First-principles data

Task: estimate the LDA result for InGaN2 in P3m1.
Answer: volume 13.1 Å³/atom

Q: What does GGA-PBE give for Pb2ZrTiO6 in Pmm2?
A: The theoretical band gap is 2.23 eV.